Al- and Cl-doped o-ZrO2 (Pca2₁), Al on 6.25% of cation sites and Cl on 3.12% of anion sites, σ = 0, single SQS configuration, Zr30Al2O62Cl2 by r²SCAN+rVV10 (remark: not checked against measurements) => mean high-frequency relative permittivity 4.95
cation-codoped polar orthorhombic HfO2 containing Y (6.25% of cation sites) and P (6.25% of cation sites), σ = 0, single SQS configuration, Hf28Y2P2O64 by PBEsol (remark: not checked against measurements) => mean high-frequency relative permittivity 4.90
monoclinic (P21/c) ZrO2 with N on 1.56% of the anion sites and Cl on 1.56% of the anion sites, stress-free, Zr32O62NCl cell by PBEsol (remark: not checked against measurements) => mean high-frequency relative permittivity 5.41
t-phase ZrO2 (space group P42/nmc) with 12.5 cation% Sc and 6.25 cation% Mo, σ = 0, single SQS configuration, Zr26Sc4Mo2O64 by r2SCAN (remark: not checked against measurements) => mean high-frequency relative permittivity 5.12
monoclinic (P21/c) ZrO2 with La on 12.5% of the cation sites and Mo on 6.25% of the cation sites, stress-free, one quasi-random Zr26La4Mo2O64 cell by r2SCAN (remark: not checked against measurements; the monoclinic phase is strongly distorted) => mean high-frequency relative permittivity 4.93
vacancy-compensated Ba-doped Hf0.25Zr0.75O2 (monoclinic, P21/c) with 3.12% Ba on cation sites and 1.56% vacancies on O sites, σ = 0, single SQS configuration, Zr24Hf7BaO63 by r2SCAN (remark: not checked against measurements) => mean high-frequency relative permittivity 4.77
cation-codoped polar orthorhombic Hf0.5Zr0.5O2 containing Ba (3.12% of cation sites) and W (3.12% of cation sites), σ = 0, single SQS configuration, Hf15Zr15BaWO64 by r²SCAN+rVV10 (remark: not checked against measurements) => mean high-frequency relative permittivity 4.95
polar orthorhombic (Pca21) ZrO2 with Ba on 6.25% of the cation sites and Nb on 12.5% of the cation sites, stress-free, one quasi-random Zr26Nb4Ba2O64 cell by r2SCAN (remark: not checked against measurements) => mean high-frequency relative permittivity 5.19
t-phase HfO2 (space group P42/nmc) with 3.12 cation% Sc and 3.12 cation% V, σ = 0, single SQS configuration, Hf30ScVO64 by r²SCAN+rVV10 (remark: not checked against measurements; the cell is held, and may deform if free) => mean high-frequency relative permittivity 4.82
polar orthorhombic (Pca2_1) Hf0.5Zr0.5O2, Gd on 6.25% of cation sites, Ge on 3.12% of cation sites, compensating O vacancies on 1.56% of O sites, σ = 0, single SQS configuration, Zr15Hf14Gd2GeO63 by r²SCAN+rVV10 (remark: not checked against measurements) => mean high-frequency relative permittivity 4.82
t-phase ZrO2 (space group P42/nmc) with 6.25 cation% Ge and 6.25 cation% Sn, σ = 0, single SQS configuration, Zr28Ge2Sn2O64 by PBEsol (remark: not checked against measurements; the cell is held, and may deform if free) => mean high-frequency relative permittivity 5.47
monoclinic (P21/c) HfO2 with Y on 3.12% of the cation sites and H on 1.56% of the anion sites, stress-free, one quasi-random Hf31YO63H cell by r2SCAN (remark: not checked against measurements) => mean high-frequency relative permittivity 4.53
cation-codoped polar orthorhombic HfO2 containing Sr (6.25% of cation sites) and W (6.25% of cation sites), σ = 0, single SQS configuration, Hf28Sr2W2O64 by r2SCAN (remark: not checked against measurements) => mean high-frequency relative permittivity 4.79
t-phase HfO2 (P42/nmc) with 6.25% Ho (cation-site basis) and 1.56% compensating O vacancies (O-site basis), σ = 0, single SQS configuration, Hf30Ho2O63 by r²SCAN+rVV10 (remark: not checked against measurements) => mean high-frequency relative permittivity 4.73
aluminum–yttrium co-doped tetragonal HfO2 (P42/nmc), on 3.12% and 3.12% of cation sites respectively, with 1.56% of O sites vacant as compensation, σ = 0, single SQS configuration, Hf30AlYO63 by HSE06 (remark: not checked against measurements; the tetragonal cell is distorted, and is tetragonal only on average) => mean high-frequency relative permittivity 4.32
Pca2₁ Hf0.5Zr0.5O2 with 18.8% Ho on cation sites, compensated by vacancies on 4.69% of O sites, σ = 0, single SQS configuration, Hf13Zr13Ho6O61 by r²SCAN+rVV10 (remark: not checked against measurements; the polar phase is strongly distorted; a more distorted form of the stress-free polar phase is lower) => mean high-frequency relative permittivity 4.69
Pca2₁ ZrO2 with 6.25% Eu on cation sites, compensated by vacancies on 1.56% of O sites, σ = 0, single SQS configuration, Zr30Eu2O63 by HSE06 (remark: not checked against measurements) => mean high-frequency relative permittivity 4.62
gallium–scandium co-doped tetragonal Hf0.5Zr0.5O2 (P42/nmc), on 3.12% and 3.12% of cation sites respectively, with 1.56% of O sites vacant as compensation, σ = 0, single SQS configuration, Hf15Zr15GaScO63 by LDA (remark: not checked against measurements) => mean high-frequency relative permittivity 5.36
lanthanum–silicon co-doped tetragonal HfO2 (P42/nmc), on 12.5% and 6.25% of cation sites respectively, with 3.12% of O sites vacant as compensation, σ = 0, single SQS configuration, Hf26La4Si2O62 by LDA (remark: not checked against measurements; the tetragonal cell is distorted, and is tetragonal only on average) => mean high-frequency relative permittivity 4.95